According to DFT (LDA), boron nitride [P-6m2] has an energy relative to the P63/mmc structure of -2.14 meV/atom.